Computed values

At the r²SCAN level, Nb3V4Sn2 in P-3m1 shows a calculated VBM–CBM gap of 0.00 eV.
At the HSE level, a (112̄0)-oriented MgB surface in R3̄m, No. 166 (9.4 Å slab) shows a calculated VBM–CBM gap of 0.00 eV.
According to rev-vdW-DF2, PdGeSe₃ in C2/m, No. 12 has a calculated VBM–CBM gap of 0.59 eV.
At the HSE level, Sr₃Ca₃Sn₂Si in P6̄2c, No. 190 shows a calculated VBM–CBM gap of 0.47 eV.
At the HISS level, a (110)-oriented rutile MoO₂ surface (13.9 Å slab) shows a calculated VBM–CBM gap of 0.00 eV.
According to GGA-PBEsol, Cs2LiAgBr2Cl2 in Pmm2 has a calculated VBM–CBM gap of 2.32 eV.
According to MS2, CsRbNa2S2 in P4mm has a calculated VBM–CBM gap of 2.95 eV.
According to vdW-DF3-opt1, wurtzite CdO in P6₃mc, No. 186 has a calculated VBM–CBM gap of 0.00 eV. When CdO (Fm-3m) is measured, the optical gap is 2.1 eV (mostly optical data, may exceed electronic gap).